Within optB88-vdW, the (010) surface of TiIrSi2 (space group Pmc21) (4.6 Å film) is found to have a DOS within ~0.2 eV of E_F of 0.720 states/eV per atom.

Within WC, BaGa3Sn2 intermetallic (space group P-3m1) is found to have a calculated band gap of 0.0 eV.